formula & space group & system & functional & calculated smallest direct gap [eV] \\
\hline
tetrafluoroethylene (C$_{2}$F$_{4}$) & P2$_{1}$/c & P = 4 GPa & GW (G0W0@r²SCAN) & 9.282 \\
Ga$_{5}$Al$_{3}$TeSe$_{7}$ & P3m1 & under biaxial strain of -2.25% in the (0001) plane & vdW-DF3-opt1 & 0.399 \\
In$_{5}$C$_{3}$N & P6$_{3}$mc & - & revPBE0 & 0.361 \\
MgCd2Te3 & Cc & +1% uniaxial strain along [010] & MN12-SX & 2.049 \\